First-principles data

Task: estimate the HSE result for the CuAu-I-type GaSb₀.₅As₀.₅(1 1 2) surface (terminated by Ga₂SbAs over Ga₂SbAs, from the bulk band edges).
Answer: VBM depth below vacuum 4.90 eV

Task: estimate the r²SCAN result for dilute O replacing C (O(C)) in Y₄C₅ (Pbam) (remark: with a chemical potential of -0.58 eV for the replaced atom).
Answer: solution energy referenced to the solute's elemental chemical potential -5.60 eV